AlGa3S2Te4 (P1); optB88-vdW (remark: doubtful: it includes the strain energy of another functional's geometry); energy of mixing from Ga2STe2 and Al2STe2 in the Imm2 structure: 1.551 meV/atom
Al3GaS2Te4 (P1); optB88-vdW (remark: doubtful: it includes the strain energy of another functional's geometry); energy of mixing from Ga2STe2 and Al2STe2 in the Imm2 structure: 1.531 meV/atom